First-principles data

C10H2F4O2S [P-1]; r2SCAN+rVV10; n(C 2p) per atom summed over filled states: 2.3; barycentre of the filled part of the C 2p band referenced to the valence band edge Ev: -5.77 eV; n(H 1s) per atom summed over filled states: 0.6; barycentre of the filled part of the H 1s band referenced to the valence band edge Ev: -6.99 eV; n(O 2p) per atom summed over filled states: 4.1; barycentre of the filled part of the O 2p band referenced to the valence band edge Ev: -6.05 eV
Ca2Ag [P-62m]; r²SCAN; n(Ag 4d) per atom summed over filled states: 9.9; occupied Ag 4d band centre relative to EF: -5.01 eV
Cs2PbMnCl6 [Fm-3m, no. 225]; r2SCAN+U+rVV10; n(Cs 5p) per atom summed over filled states: 6.0; barycentre of the filled part of the Cs 5p band referenced to the valence band edge Ev: -7.21 eV; n(Pb 6s) per atom summed over filled states: 1.9; barycentre of the filled part of the Pb 6s band referenced to the valence band edge Ev: -6.33 eV; n(Pb 6p) per atom summed over filled states: 1.3; n(Mn 3d) per atom summed over filled states: 5.2
Y2MnCoGe2C [Cm, no. 8]; r²SCAN; n(Y 4d) per atom summed over filled states: 2.1; n(Mn 3d) per atom summed over filled states: 5.7; occupied Mn 3d band centre relative to EF: -2.67 eV; n(Co 3d) per atom summed over filled states: 7.8; occupied Co 3d band centre relative to EF: -2.21 eV; n(Ge 4s) per atom summed over filled states: 1.4